At the DFT (PBEsol) level, SnGeSi2O8 [P1] (-2.4% biaxial strain in the (001) plane) shows a lattice constant a of 4.916 Å, a lattice constant b of 4.920 Å, a lattice constant c of 7.347 Å, a density of 3.509 g/cm³, a mean distance to the nearest neighbour of 1.685 Å and a shortest distance from O to its first shell of neighbours of 1.620 Å.